{"formula": "amorphous In-Ga-Zn oxide (In:Ga:Zn = 2:1:2)", "case": "In atom (bonded to 5 O; 3.86 Å from the defect) at interstitial H (charge +1; as a hydroxyl; nearest metals Ga at 2.3 Å, Ga at 2.3 Å, Zn at 2.7 Å, In at 2.8 Å and Zn at 3.0 Å)", "xc": "LAK on r2SCAN geometries", "remark": "such values missed their lab check, which had only other elements; a learned potential made the glass; the sign means little, as η is near 1", "quadrupole coupling C_Q of ¹¹⁵In [MHz]": -197}
{"formula": "alpha-Al2O3", "sg": "R-3c", "case": "C on O's site next to Zr on Al's site, charge -1, C1 symmetry, local vibrational mode: the 2nd highest of 2", "xc": "RPBE at r2SCAN's lattice", "remark": "its lab check passed, but had no case like this; may lie within the host's longitudinal optical band", "harmonic wavenumber [cm-1]": 913}
{"formula": "splitting of adsorbed CH3OH into adsorbed CH2OH and one hydrogen adatom on the nitrogen-terminated (10-11) plane of epsilon-phase TaN", "xc": "harmonic transition-state theory on rev-vdW-DF2", "remark": "this method missed its lab check on barriers", "log10 of the forward rate constant in s⁻¹ (200 °C)": 4.5, "log10 of the forward rate constant in s⁻¹ (300 °C)": 5.8, "log10 of the forward rate constant in s⁻¹ (400 °C)": 6.7, "log10 of the backward rate constant in s⁻¹ (300 °C, per site at unit coverages)": 0.2, "log10 of the reaction probability per collision from the gas (300 °C)": 0.0}
{"formula": "bare rutile SnO2(110)", "case": "ordered monolayer of the phosphonic acid C18H39O3P (R-PO(OH)2 → RPO3H* + H*, R = octadecyl, H* on a surface anion), 3.11 molecules per nm², 2 per cell", "xc": "optB88-vdW on rev-vdW-DF2 geometries", "remark": "this kind of calculation missed its lab check; sensitive to the slab's thickness; such changes were mostly too negative; a proton has passed between the heads, so the equation gives their average form", "change in work function on coating (the step in the vacuum level, with no band bending) [eV]": -1.49}
{"formula": "tetragonal tin monophosphide", "case": "r2SCAN structure", "xc": "PBEsol + Boltzmann transport with a constant mean free path", "remark": "the same calculation in r2SCAN missed its lab check; so anisotropic that a polycrystal's value can lie far from the mean", "apparent carrier density from the size of the mean Hall coefficient at 295 K [×10²² cm⁻³]": 2.09, "Hall mobility at 295 K per nm of mean free path [cm²/(V s)]": 2.39}
{"formula": "low-density amorphous InGaZnO4 (5.24 g/cm³)", "case": "O atom (bonded to 1 In and 2 Ga; 3.40 Å from the defect) at an O vacancy holding two H (charge +2; as one H on metal and a hydroxyl; the missing O was bonded to 2 Ga and 1 Zn; nearest metals Ga at 1.9 Å, Ga at 1.9 Å, Zn at 2.6 Å, In at 3.6 Å and Ga at 3.8 Å)", "xc": "LAK on r2SCAN geometries", "remark": "such values missed their lab check; a learned potential made the glass", "quadrupole coupling C_Q of ¹⁷O [MHz]": 2.87}
{"formula": "solid W(C11H19N2)2(NtBu)2 (C11H19N2 has SMILES CC(C)(C)c1cc(C(C)(C)C)[n-]n1)", "case": "molecular crystal, space group P21/c, 4 formula units per primitive cell", "xc": "r2SCAN+rVV10//rev-vdW-DF2", "remark": "the same calculation in rev-vdW-DF2 missed its lab check on differences between like compounds", "static sublimation energy (no vibrations) [kJ/mol]": 153.6, "sublimation enthalpy at 298 K (estimated as the static energy minus 2RT) [kJ/mol]": 148.7}
{"formula": "Ru (0001), bare", "case": "reaction HfCp(NMe2)3 → C11H22HfN3* + H* (by C-H scission; HfCp(NMe2)3 = (cyclopentadienyl)tris(dimethylamido)hafnium) at a full inhibitor layer of methanethiol (bound by MeSH → CH3S* + ½ H2; 6.3 per nm²), less one molecule per cell,, 1.57 nm² cell, gas at 10 Pa", "xc": "transition-state theory on r2SCAN+rVV10", "remark": "not checked against measurements; the inhibitors move aside, over an unknown barrier; with estimated vibrations", "Arrhenius activation energy of the reaction from the adsorbed state (250 °C) [eV]": 0.54, "log10 of the prefactor of the reaction from the adsorbed state in s⁻¹ (250 °C)": 8.4, "log10 of the rate constant of the reaction from the adsorbed state in s⁻¹ (250 °C)": 3.2, "log10 of the reverse rate constant in s⁻¹ (250 °C)": 7.8, "log10 of the reaction probability per collision (250 °C)": -9.5}
{"formula": "a-Si3N4 with an areal density of 4.3 per nm² for NH2 and 4.3 per nm² for NH", "case": "tricarbonyl(trimethylenemethane)ruthenium adsorbed on a full inhibitor layer of trichloro(propyl)silane (bound by Si(nPr)Cl3 + H* → SiC3H7Cl2* + HCl; 2.6 per nm²), less one molecule per cell,, 1.16 nm² cell, gas at 10 Pa", "xc": "transition-state theory on optB88-vdW//r2SCAN+rVV10", "remark": "not checked against measurements; one patch of a glass that a learned potential made; the slab has a lower form; with estimated vibrations", "log10 of the equilibrium fractional coverage by the intact molecule, ignoring reactions (250 °C)": -8.1}
{"formula": "wurtzite GaN", "sg": "P63mc", "case": "Li on Ga's site next to a vacancy of N, in its lowest form at each charge", "xc": "DD-r2SCAN", "remark": "not checked against measurements", "relaxation volume (charge -1, Fermi level at the valence band top) [Å³]": -2.3, "relaxation volume (charge -1, Fermi level at the conduction band bottom) [Å³]": -8.3, "slope of the formation energy with tensile biaxial strain in the (001) plane (charge -1, Fermi level at the valence band top) [meV/%]": 108, "slope of the formation energy with tensile strain under uniaxial stress along [100] (charge -1, Fermi level at the valence band top) [meV/%]": 36}
{"formula": "the gas-phase reaction In(OtBu) → In(OH) + Me2C=CH2", "xc": "ωB97M(2)//PBE0-D3(BJ)", "remark": "not checked against measurements", "reaction enthalpy at 298 K [kJ/mol]": 62.6}
{"formula": "oxygen interstitial defect in amorphous In-Ga-Zn oxide of metal composition In:Ga:Zn = 4:1:1", "case": "at a site where it rests at charge 0 as a peroxide ion, with O bonded to In at 2.16 Å, In at 2.18 Å, and O bonded to Zn at 2.07 Å, In at 2.32 Å, In at 2.40 Å", "xc": "hybrid DFT (HSE06)", "remark": "a learned potential made the glass; not checked against measurements, and a related check on crystals missed; a single hole may be bound too weakly; one site in one model", "effective correlation energy U [eV]": -0.84}